Simulation summary

HSE06 hybrid DFT predicts that RbTl<sub>2</sub>NbSe<sub>4</sub> [I-42m, no. 121] (P = 3 GPa) has a theoretical band-gap energy of 2.4 eV.

OFR2 gives Mg<sub>2</sub>ZrCu<sub>4</sub>Ge [P4/mmm, no. 123] a mean atomic volume of 15 Å³ per atom.